formula; symmetry; case; method; remark; surface energy [J/m2]
K3As2Te4; P21/c; (111) surface; r2SCAN; -; 0.21
monoclinic nickel germanide Ni5Ge3(30-1); C2/c, No. 15; spin-paired calculation; r2SCAN; -; 1.46
orthorhombic As4Sc5Te(001); Immm, No. 71; -; LDA; -; 0.92
orthorhombic B2MgO4(101); Pbcn, No. 60; -; r2SCAN; -; 0.57
hexagonal Mn10Sb3Si3(10-12); P-62m, No. 189; -; r2SCAN; -; 0.65
Cd2Ru2O7; Fd-3m; (311) surface; r2SCAN; may be polar; 1.49
tetragonal Hg4Mg7S16SnZn4(101); I-4, No. 82; -; r2SCAN; -; 0.46
orthorhombic calcium palladium phosphide Ca3PdP2(001); Pnma, No. 62; -; r2SCAN; -; 1.01
D019 Fe3Ge(10-10); P6_3/mmc, No. 194; -; r2SCAN; -; 1.47
orthorhombic hafnium zinc nitride Hf4ZnN2(131); Cmcm, No. 63; -; r2SCAN; -; 2.14
monoclinic Ag4AlIn3O32Se8(31-1); C2/m, No. 12; -; r2SCAN; -; 0.39
YPd; Pm-3m; (111) surface; r2SCAN; -; 1.23